compound & symmetry & functional & computed band gap [eV] \\
\hline
PSCl & P3m1 & rev-vdW-DF2 & 1.11 \\